Calculated properties

Crystal, Symmetry, Case, Theory, Result
VRu3, #194, Mössbauer hyperfine parameters of 99Ru, r2SCAN, Ru isomer shift δ (vs. Ru metal) 0.08 mm/s; ruthenium nuclear quadrupole coupling e²Qq 0.10 mm/s; electric field gradient (EFG) Vzz at ruthenium nuclei 1.23 ×10²¹ V/m²; quadrupole asymmetry parameter for ruthenium 0.70
HfRuAl, #63, Mössbauer hyperfine parameters of 99Ru, r2SCAN, Ru isomer shift δ (vs. Ru metal) 0.00 mm/s; ruthenium nuclear quadrupole coupling e²Qq -0.26 mm/s; electric field gradient (EFG) Vzz at ruthenium nuclei -3.37 ×10²¹ V/m²; quadrupole asymmetry parameter for ruthenium 0.07
RuRhAl2, #123, Mössbauer hyperfine parameters of 99Ru, r2SCAN, Ru isomer shift δ (vs. Ru metal) -0.41 mm/s; ruthenium nuclear quadrupole coupling e²Qq 0.19 mm/s; electric field gradient (EFG) Vzz at ruthenium nuclei 2.40 ×10²¹ V/m²; quadrupole asymmetry parameter for ruthenium 0.00
HfZr4Ru, #12, Mössbauer hyperfine parameters of 99Ru, r2SCAN, Ru isomer shift δ (vs. Ru metal) 0.02 mm/s; ruthenium nuclear quadrupole coupling e²Qq 0.48 mm/s; electric field gradient (EFG) Vzz at ruthenium nuclei 6.14 ×10²¹ V/m²; quadrupole asymmetry parameter for ruthenium 0.08
CrRuZn, #107, Mössbauer hyperfine parameters of 99Ru, r2SCAN, Ru isomer shift δ (vs. Ru metal) -0.21 mm/s; ruthenium nuclear quadrupole coupling e²Qq -0.36 mm/s; electric field gradient (EFG) Vzz at ruthenium nuclei -4.68 ×10²¹ V/m²; quadrupole asymmetry parameter for ruthenium 0.00
CoCrRuO6, P42nm, 99Ru Mössbauer spectrum, r2SCAN, Ru isomer shift δ (vs. Ru metal) 0.02 mm/s; ruthenium nuclear quadrupole coupling e²Qq -1.24 mm/s; electric field gradient (EFG) Vzz at ruthenium nuclei -16.1 ×10²¹ V/m²; quadrupole asymmetry parameter for ruthenium 0.97
ordered RuGe0.5Si0.5, #123, Mössbauer hyperfine parameters of 99Ru, r2SCAN, Ru isomer shift δ (vs. Ru metal) -0.55 mm/s; ruthenium nuclear quadrupole coupling e²Qq 0.05 mm/s; electric field gradient (EFG) Vzz at ruthenium nuclei 0.70 ×10²¹ V/m²; quadrupole asymmetry parameter for ruthenium 0.85
Zr3Co2Ru, P4/mmm, 99Ru Mössbauer spectrum, r2SCAN, Ru isomer shift δ (vs. Ru metal) 0.01 mm/s; ruthenium nuclear quadrupole coupling e²Qq -0.02 mm/s; electric field gradient (EFG) Vzz at ruthenium nuclei -0.21 ×10²¹ V/m²; quadrupole asymmetry parameter for ruthenium 0.00
RuSi64, #215, Mössbauer hyperfine parameters of 99Ru, r2SCAN, Ru isomer shift δ (vs. Ru metal) -0.75 mm/s; ruthenium nuclear quadrupole coupling e²Qq 0.01 mm/s; electric field gradient (EFG) Vzz at ruthenium nuclei 0.09 ×10²¹ V/m²; quadrupole asymmetry parameter for ruthenium 0.00
CrCoRuAl, #216, Mössbauer hyperfine parameters of 99Ru, r2SCAN, Ru isomer shift δ (vs. Ru metal) -0.07 mm/s; ruthenium nuclear quadrupole coupling e²Qq -0.06 mm/s; electric field gradient (EFG) Vzz at ruthenium nuclei -0.81 ×10²¹ V/m²; quadrupole asymmetry parameter for ruthenium 0.00
Y2Ru3Ga, #166, Mössbauer hyperfine parameters of 99Ru, r2SCAN, Ru isomer shift δ (vs. Ru metal) -0.05 mm/s; ruthenium nuclear quadrupole coupling e²Qq -0.47 mm/s; electric field gradient (EFG) Vzz at ruthenium nuclei -6.11 ×10²¹ V/m²; quadrupole asymmetry parameter for ruthenium 0.92
KRu2P2, #139, Mössbauer hyperfine parameters of 99Ru, r2SCAN, Ru isomer shift δ (vs. Ru metal) -0.40 mm/s; ruthenium nuclear quadrupole coupling e²Qq 0.58 mm/s; electric field gradient (EFG) Vzz at ruthenium nuclei 7.47 ×10²¹ V/m²; quadrupole asymmetry parameter for ruthenium 0.00
Ca3Ru2Ge4, #12, Mössbauer hyperfine parameters of 99Ru, r2SCAN, Ru isomer shift δ (vs. Ru metal) -0.39 mm/s; ruthenium nuclear quadrupole coupling e²Qq -0.28 mm/s; electric field gradient (EFG) Vzz at ruthenium nuclei -3.68 ×10²¹ V/m²; quadrupole asymmetry parameter for ruthenium 0.59
Fe2RuBr8, C2/m, 99Ru Mössbauer spectrum, r2SCAN+rVV10, Ru isomer shift δ (vs. Ru metal) -0.83 mm/s; ruthenium nuclear quadrupole coupling e²Qq -0.46 mm/s; electric field gradient (EFG) Vzz at ruthenium nuclei -5.98 ×10²¹ V/m²; quadrupole asymmetry parameter for ruthenium 0.46
RuHBrCl6, #5, Mössbauer hyperfine parameters of 99Ru, r2SCAN+rVV10, Ru isomer shift δ (vs. Ru metal) -0.38 mm/s; ruthenium nuclear quadrupole coupling e²Qq 1.11 mm/s; electric field gradient (EFG) Vzz at ruthenium nuclei 14.3 ×10²¹ V/m²; quadrupole asymmetry parameter for ruthenium 0.92
Cs2RuF6, #139, Mössbauer hyperfine parameters of 99Ru, r2SCAN, Ru isomer shift δ (vs. Ru metal) -0.31 mm/s; ruthenium nuclear quadrupole coupling e²Qq 1.77 mm/s; electric field gradient (EFG) Vzz at ruthenium nuclei 22.8 ×10²¹ V/m²; quadrupole asymmetry parameter for ruthenium 0.15
HfRuPtZn, F-43m, 99Ru Mössbauer spectrum, r2SCAN, Ru isomer shift δ (vs. Ru metal) -0.52 mm/s; ruthenium nuclear quadrupole coupling e²Qq 0.00 mm/s
NbRuPd, Cmcm, 99Ru Mössbauer spectrum, r2SCAN, Ru isomer shift δ (vs. Ru metal) -0.04 mm/s; ruthenium nuclear quadrupole coupling e²Qq -0.43 mm/s; electric field gradient (EFG) Vzz at ruthenium nuclei -5.55 ×10²¹ V/m²; quadrupole asymmetry parameter for ruthenium 0.53
Y3CoRu2, #123, Mössbauer hyperfine parameters of 99Ru, r2SCAN, Ru isomer shift δ (vs. Ru metal) -0.16 mm/s; ruthenium nuclear quadrupole coupling e²Qq 0.07 mm/s
Mg8RuGa2, #12, Mössbauer hyperfine parameters of 99Ru, r2SCAN, Ru isomer shift δ (vs. Ru metal) -0.41 mm/s; ruthenium nuclear quadrupole coupling e²Qq -0.26 mm/s; electric field gradient (EFG) Vzz at ruthenium nuclei -3.37 ×10²¹ V/m²; quadrupole asymmetry parameter for ruthenium 0.77
NbMnRuRh, #216, Mössbauer hyperfine parameters of 99Ru, r2SCAN, Ru isomer shift δ (vs. Ru metal) -0.17 mm/s; ruthenium nuclear quadrupole coupling e²Qq 0.00 mm/s
Mn3RuIr12, P4/mmm, 99Ru Mössbauer spectrum, r2SCAN, Ru isomer shift δ (vs. Ru metal) -0.17 mm/s; ruthenium nuclear quadrupole coupling e²Qq -0.02 mm/s
Mn2Ru, Cmcm, 99Ru Mössbauer spectrum, r2SCAN, Ru isomer shift δ (vs. Ru metal) -0.13 mm/s; ruthenium nuclear quadrupole coupling e²Qq 0.09 mm/s; electric field gradient (EFG) Vzz at ruthenium nuclei 1.14 ×10²¹ V/m²; quadrupole asymmetry parameter for ruthenium 0.28
La5RuAg2, #55, Mössbauer hyperfine parameters of 99Ru, r2SCAN, Ru isomer shift δ (vs. Ru metal) 0.23 mm/s; ruthenium nuclear quadrupole coupling e²Qq 1.35 mm/s; electric field gradient (EFG) Vzz at ruthenium nuclei 17.4 ×10²¹ V/m²; quadrupole asymmetry parameter for ruthenium 0.24